Calculated properties

We ran r2SCAN+rVV10 on the reaction WF5* → WF4* + F* (further dissociation; following WF6 → WF5* + F*; the grafted W is bonded to one O of the surface) on bare (10-10)-oriented wurtzite ZnO substrate (1.34 nm² simulation cell) and found that its length of the new F-Zn bond in the product is 1.89 Å and its length of the new W-O bond in the product is 1.84 Å.